{"compound": "NH₂/H-terminated AlN(10-10) (one NH₂ per surface Al, one H per surface N)", "system": "etch step *Al + *NH2 + HCl(g) → *Al-Cl + NH3(g) (HCl turning NH2 into NH3; once the site has reacted with 1 HCl), simulation cell of 0.93 nm²", "method": "r²SCAN+rVV10", "remark": "includes the relief of any strain from the step before", "position of the slab's highest occupied electronic level after the step and loss of any gaseous product (vacuum level set to zero) [eV]": -5.57, "bottom of the slab's unoccupied states relative to vacuum at the end of the step, with any evolved gas removed [eV]": -1.81, "change in perpendicular dipole moment per cell from the starting surface to the end of the step (positive towards the vacuum, any evolved gas removed) [e Å]": -0.07}
{"compound": "initially bare rutile GeO2(110), after adsorbing 8.4 HBr per nm²", "system": "1.07 nm² cell", "method": "r²SCAN+rVV10", "remark": "a rebuilt layer, which a real surface needn't reach; from a provisional projection; sensitive to the slab's thickness", "bond-averaged H-O ICOHP for added H atoms with O coordination number 1 [eV]": -9.14, "mean H-O bond order (ICOBI) for added H bonded to 1 O": 0.74}
{"compound": "surface-bound NiCl₂ on aluminum-terminated Ni₂Al₃(10-11)", "method": "detailed balance with unit sticking on RPBE//rev-vdW-DF2", "remark": "the same calculation in rev-vdW-DF2 missed its lab check on binding energies", "log10 of the desorption rate constant in s⁻¹ at 200 °C": -31.0, "log10 of the desorption rate constant in s⁻¹ at 300 °C": -22.7, "log10 of the desorption rate constant in s⁻¹ at 400 °C": -16.9}
{"compound": "the aqueous cleavage of the Si-H bond of Si-H at a corner of a ten-atom cage cut from silicon and capped with H, as on a (111) face (a cluster model of silicon) by OH⁻ with N(CH3)4⁺", "system": "3 further explicit waters, etchant at 1 mol/L, its parts already together, an alternative to the lowest path found, associative path", "method": "LC-ωPBE-D3(BJ)/SMD//B3LYP-D4", "remark": "this method missed its lab check", "effective activation Gibbs energy at 25 °C (maximum rise above the lowest preceding minimum, reactants included) [kJ mol⁻¹]": 81.7}
{"compound": "the gas-phase ligand exchange Ru(CH2CHCH2)2(cod) + AlCl3 → Ru(CH2CHCH2)(cod)Cl + Al(CH2CHCH2)Cl2", "system": "cod: 1,5-cyclooctadiene", "method": "ωB97M-V//ωB97X-D3(BJ)", "remark": "not checked against measurements", "298 K enthalpy of the transition structure for elementary step 1 of 2 on the singlet PES relative to infinitely separated reactants [kJ mol⁻¹]": 10.3}
{"compound": "NH2 adsorbed on Rh(111) precovered with 1.9 (MeCp) per nm²", "system": "1.57 nm² cell", "method": "rev-vdW-DF2", "adsorbate net charge from Bader charge analysis [e]": -0.27, "work function shift upon adsorption [eV]": -0.14, "wavenumber of the stiffest harmonic adsorbate mode [cm-1]": 3410}
{"compound": "CH₃C(C)(CH₂)NH₂* dissociation into CH₃C(CH₂)NH₂* and C* on Pt(111)", "method": "rev-vdW-DF2", "C–C distance at the transition state (breaking bond) [Å]": 2.11, "transition-state imaginary-mode wavenumber with immobile slab atoms, sign dropped [cm-1]": 401, "net Bader charge on the adsorbate in the activated complex [e]": 0.14, "ZPVE correction to the forward barrier height [eV]": -0.07}
{"compound": "bare cubic TaN(100), distorted", "system": "reaction HfCl3* → HfCl2* + Cl* (further dissociation; following HfCl4 → HfCl3* + Cl*; the grafted Hf is bonded to one N of the surface), A = 1.54 nm² per surface cell", "method": "r²SCAN+rVV10", "remark": "not checked against measurements; its electronic state is in doubt; the ideal slab's distortion is peculiar to this cell", "activation energy barrier (Ea) [eV]": 0.61}
{"compound": "ZnO(0001) (wurtzite, hydroxylated, 5.6 bridging OH/nm²)", "system": "surface Zn atom (bonded to 4 O, and to I of the adsorbate; 1.1 Å below the adsorbate-free surface's top heavy atom) beside the adsorbed product of the step O-H* + SnI4 → O-SnI3* + HI, adsorbate coverage of 0.92 per nm²", "method": "PBEsol ΔSCF on r²SCAN+rVV10 geometries", "remark": "its lab check passed, but had no case like this; the slab has an unscreened polarization field; the slab's own field lowers the top's lines by roughly 0.2 eV against the substrate's; its calibration, in a metal, may not carry over; the product may have lower forms", "Zn 2p3/2 core-level binding energy (CLBE, from the surface's pre-adsorption vacuum level, aligned to one measured peak) [eV]": 1024.39}
{"compound": "hydroxylated alpha-Al₂O₃ (0001) carrying 15.3 × 10¹⁴ bridging OH/cm²", "system": "band of the antisymmetric Si-C stretch of CH3 bonded to Si (mixed with the rock of CH3 bonded to Si; one mode per cell) at the reacting site after the step O-H* + SiMe2(NMe2)2 → O-SiMe2(NMe2)* + HNMe2, in-plane cell area of 1.4 nm²", "method": "DFT-PBEsol", "remark": "not checked against measurements; the product may have lower forms; rough, from few k-points", "in-plane infrared intensity Ix + Iy per cell [km/mol]": 8.4}
{"compound": "amorphous In-Ga-Zn-O (In:Ga:Zn = 2:1:2)", "system": "Ga atom (bonded to 4 O; 3.88 Å from the defect) at interstitial H (charge +1; as a hydroxyl; nearest metals Zn at 2.5 Å, In at 2.7 Å, Zn at 2.7 Å, In at 2.8 Å and In at 3.5 Å)", "method": "LAK on r²SCAN geometries", "remark": "such values missed their lab check; a learned potential made the glass; includes a lasting rearrangement of the glass", "⁷¹Ga QCC (C_Q) [MHz]": -12.0}
{"compound": "zinc-blende GaAs", "space_group": "F-43m", "system": "Ga-on-As antisite defect, total magnetic moment 0 μB for q = 0 and 1 μB for q = -1", "method": "DFT-r2SCAN", "remark": "the spin is unsure; this method missed its lab check", "(0/-) CTL above the VBM [eV]": 0.25, "(0/-) CTL below the CBM [eV]": 0.71}
{"compound": "ZB InP", "system": "interstitial P, C2-symmetric defect with net charge -1", "method": "RPBE at r²SCAN's lattice", "remark": "may depend on the cell's size and k-points", "P–P bond length at the defect [Å]": 2.204}
{"compound": "α-GaN", "system": "complex of a Mn-for-Ga substitution and a Ga monovacancy, charge +2, spin 5/2, about Cs symmetry, nucleus: N with 3 Ga at 1.93 Å, 3.89 Å from the atom with the most spin, mean of 2 alike", "method": "PBEsol on HSE06 geometries", "remark": "a state with opposed spins is lower; the ground state is unsure; not a gapped ground state in this method", "¹⁴N Fermi contact hyperfine constant [MHz]": 4.84, "nitrogen-14 anisotropic hyperfine parameter (A∥ − a)/2 [MHz]": 6.25, "¹⁴N nuclear quadrupole coupling constant [MHz]": 3.00, "N↑ − N↓ in the atom's Voronoi cell [electrons]": 0.715}
{"compound": "B substituting for Si close to the interface of SiO₂ with the polar 4H-SiC surfaces", "system": "interface 1 (SiO₂ on the silicon face, (0001), of 4H-SiC), 3.7 Å into the 4H-SiC", "method": "DFT-HSE06", "remark": "one site in one model; this method missed its lab check", "thermodynamic charge-state transition energy (0/-1) measured from the valence band top of 4H-SiC [eV]": 0.37}
{"compound": "cubic GaSb", "space_group": "F-43m", "system": "compressed along the [110] axis, cell otherwise free to relax", "method": "DFT-r2SCAN", "deformation energy (0.8% compressive strain) [meV per atom]": 0.5, "deformation energy (2% compressive strain) [meV per atom]": 3.3, "deformation energy (4% compressive strain) [meV per atom]": 14.0, "deformation energy (6% compressive strain) [meV per atom]": 32.7, "deformation energy (8% compressive strain) [meV per atom]": 60.4, "deformation energy (10% compressive strain) [meV per atom]": 97.9}
{"compound": "3C-SiC", "system": "Zn-for-Si substitution, 3C polytype, charge -1, spin 1/2, about C3v symmetry, nucleus: C with 4 Si at 1.87 to 1.90 Å, 6.35 Å from the atom with the most spin, mean of 3 alike", "method": "DFT-HSE06", "¹³C Fermi contact term a [MHz]": 3.69, "¹³C anisotropic hyperfine parameter b (A∥ = a + 2b) [MHz]": 1.25, "N↑ − N↓ in the atom's Voronoi cell [electrons]": 0.011, "net s-electron spin within the atom's projector augmented-wave sphere [electrons]": 0.001, "atomic p spin population ρp (PAW sphere) [electrons]": 0.007}
{"compound": "HfSiO4", "space_group": "I41/amd", "system": "P on Si's site next to a vacancy of Si, charge 0, C1 symmetry, local vibrational mode: the 2nd highest of 2", "method": "DFT-r2SCAN", "remark": "may lie within the host's longitudinal optical band", "mode kinetic energy fraction on O at 1.32 Å from the defect's O": 0.03, "polar angle θ of the displacement relative to c (defect P) [°]": 8}
{"compound": "Si(110)-H surface (one H on each top Si atom) at an adsorbed HF coverage of 1.6 per nm²", "system": "removal of one surface atom as SiF2(g), surface area of 1.25 nm² per cell", "method": "HSE06//r²SCAN+rVV10", "remark": "not checked against measurements; a rebuilt layer, which a real surface needn't reach; an upper bound", "energy required for removal at the least strongly held site found, any ligands being taken from the surface [eV]": 1.47}
{"compound": "reaction Ru(hfac)2(CO)2* → Ru(hfac)(CO)2* + hfac* on Ru(0001) precovered with 3.8 CO per nm²", "system": "1.59 nm² cell, hfac: hexafluoroacetylacetonate", "method": "harmonic transition-state theory on RPBE//rev-vdW-DF2", "remark": "a lower path may have been missed; DFT didn't follow the whole path; an earlier saddle may be higher; may be too fast, as any rise to the separated fragments isn't counted; the reactant is unbound in this method, so this means little", "log10 of the forward rate constant in s⁻¹ at 200 °C": 7.7, "log10 of the forward rate constant in s⁻¹ at 300 °C": 8.9, "log10 of the forward rate constant in s⁻¹ at 400 °C": 9.7}
{"compound": "(Mg, W)-codoped t-Hf₀.₅Zr₀.₅O₂ (P42/nmc) with dopants on 6.25% and 6.25% of cation sites, respectively", "system": "relaxed lattice parameters and positions (zero stress), one Hf₁₄Zr₁₄Mg₂W₂O₆₄ SQS, no configurational averaging", "method": "DFT (LDA)", "remark": "the same calculation in r2SCAN+rVV10 missed its lab check; the tetragonal cell is distorted, and is tetragonal only on average", "energy referenced to the polar Pca21 structure [meV per formula unit]": 27.1}
{"compound": "clean Al0.5Ga0.5N(10-10)", "system": "reaction Ga(CH3)3(g) → Ga(CH3)2* + CH3* (dissociative adsorption; Ga(CH3)2 goes to the N atom and CH3 to the Ga atom) at two bonded surface atoms (bare Ga and bare N), 1.27 nm² cell", "method": "HSE06-D3(BJ)//r²SCAN+rVV10", "remark": "not checked against measurements; one random arrangement of the alloy", "E_ads of the unreacted molecule (negative = bound) [eV]": -2.19, "overall reaction energy, from the separated reactants to the product [eV]": -2.87}
{"compound": "gas-phase reaction EtCpRh(CO)2 + N₂H₄ → Rh(NH₂NH)(CO)₂ + EtCpH", "system": "EtCpH: 1-ethylcyclopentadiene", "method": "ωB97X-D3(BJ)", "Rh-N bond length in the first product (bond formed by the reaction) [Å]": 2.01, "Mayer bond order between the newly bonded Rh and N atoms in the first product": 1.17, "charge on Rh in the first product from Hirshfeld population analysis [e]": 0.15, "H-C distance (new bond, second product) [Å]": 1.11, "BO_Mayer(H–C) of the new bond in product 2": 0.92}
{"compound": "clean Au(111)", "system": "ordered monolayer of the alcohol C8H18O (R-OH → RO* + ½ H2, R = octyl), 4.58 molecules/nm², 1 per cell", "method": "rev-vdW-DF2", "remark": "without the herringbone reconstruction", "number of tail bonds in the gauche conformation [per cell]": 0, "average number of bonds anchoring the adsorbate to the surface [per molecule]": 2, "mean d(O_mol–Au_surf) [Å]": 2.28}